{"formula": "melt-quenched amorphous InGaZnO4 (quench rate 270 K/ps)", "case": "In atom (bonded to 6 O; 3.24 Å from the defect) at an O vacancy (charge +2; the missing O was bonded to 3 In; nearest metals In at 2.3 Å, In at 2.5 Å, In at 2.7 Å, In at 3.2 Å and Ga at 3.5 Å)", "xc": "HSE06 on r²SCAN geometries", "remark": "such values missed their lab check, which had only other elements; a learned potential made the glass", "quadrupole coupling C_Q of ¹¹⁵In [MHz]": 181}